Calculated properties

1. AgAlSTe [Cc]: HSE06 mean interatomic distance between silver and its 4 nearest neighbouring atoms 2.702 Å
2. thallium silver aluminum fluoride Tl3AgAl2F10 [No. 25]: rev-vdW-DF2 mean interatomic distance between silver and its 4 nearest neighbouring atoms 2.421 Å